Calculated properties

At the r²SCAN+rVV10 level, Zr(NEtMe)4 adsorbed on α-quartz SiO2(0001) with 9.7 geminal silanols per nm² (coverage 0.70 per nm², intact) (remark: at best metastable, as a reacted form is lower in r2SCAN+rVV10) shows a net charge of the adsorbed species by Bader partitioning of 0.03 e and a VL shift upon adsorption of -0.03 eV.
At the RPBE on r²SCAN geometries level, vacancy-mediated migration of Si in hafnium nitride (HfN) (space group Fm-3m, no. 225) (on N's site, paired with a vacancy of N) (remark: not checked against measurements) shows a binding energy of the solute–vacancy pair (positive values mean binding) of 0.20 eV.